Simulation summary

In2Ga7BN10 (P1) was studied in GGA-PBEsol (remark: doubtful: it relaxed to a cell whose proportions differ from the given one's by over 8%), where its energy relative to the composition-weighted average of InGa4N5 and InB4N5 in their Cm forms equals 46.12 meV/atom and its direction-averaged hole mass m_h (harmonic mean) equals 0.366 mₑ.